Computed values

orthorhombic LaPt4Si in Cmmm by r2SCAN → net magnetization 0.00 Bohr magnetons per atom
tetragonal Cd3GaSb3 in P4_2/ncm by r²SCAN+rVV10 → net magnetization 0.00 Bohr magnetons per atom
tetragonal boron(III) fluoride in P4_12_12 by r²SCAN+D4 → net magnetization 0.00 Bohr magnetons per atom
tetragonal FeLaNaO4 in P4/nmm by r²SCAN+U (remark: the magnetic order is undecided) → net magnetization 0.57 Bohr magnetons per atom
orthorhombic LiNa2O4P in Cmc2_1 by r2SCAN → net magnetization 0.00 Bohr magnetons per atom
U2Pt2Sn in P42/mnm by r2SCAN (remark: the magnetic order is undecided) → net magnetization 0.02 Bohr magnetons per atom
rhombohedral InPrTe2 in R-3m by PBE (remark: 4f moments left out) → net magnetization 0.00 Bohr magnetons per atom
monoclinic F6GeK2Sn in Pm by r²SCAN+rVV10 → net magnetization 0.00 Bohr magnetons per atom
cubic Ga3MnRh4 in Im-3m by PBE → net magnetization 0.00 Bohr magnetons per atom
Ba2SrSb2 in Pnma by r²SCAN+rVV10 → net magnetization 0.00 Bohr magnetons per atom
orthorhombic Ac4BiPd5 in Immm by r2SCAN → net magnetization 0.00 Bohr magnetons per atom
orthorhombic MgGeN2 in Pna21 by r2SCAN → net magnetization 0.00 Bohr magnetons per atom
chalcopyrite-type BeP2Si by r2SCAN → net magnetization 0.00 Bohr magnetons per atom
CuMgI3 in P-3m1 by r²SCAN+rVV10 → net magnetization 0.00 Bohr magnetons per atom
orthorhombic FeMn4Sb5 in C222_1 by r2SCAN → net magnetization 1.74 Bohr magnetons per atom
Ni2FeCl7 in P-1 by r²SCAN+rVV10 → net magnetization 0.10 Bohr magnetons per atom